Simulation summary

## TiNbCu2Si4 in P4mm
DFT (LDA) results
calculated VBM–CBM gap: 0.0 eV

## 2H-tungsten diselenide
DFT (LDA) results
calculated VBM–CBM gap: 1.0 eV
expt.: band gap 1.16 eV (single crystal, indirect, photocurrent spectroscopy)

## Ni₂NbSi₂ in I4/mmm, No. 139
mBEEF results
mean density of states in a window of roughly ±0.2 eV centred on EF: 0.520 states/eV per atom

## Ga₂Al₄N₃P₃ in Cm, No. 8
HSE06+D3(BJ) results
mixing energy relative to Al₂NP and Ga₂NP in the R3m structure: -2.402 meV per atom

## AgTi₃ in Pm3̄n, No. 223, ε_biax = -3% in the (001) plane, all other strains zero
DFT (LDA) results
mean density of states in a window of roughly ±0.2 eV centred on EF: 1.196 states/eV per atom

## KCuC2 in P4/mmm
RPA@r2SCAN results
E_form: 0.2 eV/atom

## Hf₃FeMn₂Sb₆ in P3̄1m, No. 162
DFT-r2SCAN results
calculated density: 8.606 g/cm3
mean nearest-neighbour (NN) spacing: 2.810 Å
unit cell dimension a: 7.064 Å
lattice constant c: 6.392 Å
average nearest-neighbor distance around Mn (CN = 6): 2.789 Å
average nearest-neighbor distance around Fe (CN = 6): 2.773 Å

## MoZr₃Si₂ in Cmmm, No. 65
DFT-HSE06 results
calculated VBM–CBM gap: 0.0 eV